Simulation summary

When a Zn interstitial defect (Zn(i)) in tungstenite (WS2) (P63/mmc) is calculated with r2SCAN+rVV10, the distance from the Zn atom to its nearest neighbour, S (charge 0) is 2.46 Å.

When a Zn interstitial defect (Zn(i)) in CdI2-type HfS2 is calculated with DD-RSH-CAM, the distance from the Zn atom to its nearest neighbour, S (charge +2) is 2.52 Å.

We ran DD-RSH-CAM on interstitial Zn in 3R-MoS2 (R3m) and found that its distance from the Zn atom to its nearest neighbour, S (charge +2) is 2.41 Å and its distance from the Zn atom to its nearest neighbour, S (charge +1) is 2.42 Å.

We ran DD-RSH-CAM on a Zn substitutional on Cd (ZnCd) in wurtzite CdS (P63mc) and found that its distance from the Zn atom to its nearest neighbour, S (charge +2) is 2.26 Å, its displacement of the Zn atom from the lattice site (charge +2) is 0.48 Å, its distance from the Zn atom to its nearest neighbour, S (charge 0) is 2.38 Å and its displacement of the Zn atom from the lattice site (charge 0) is 0.01 Å.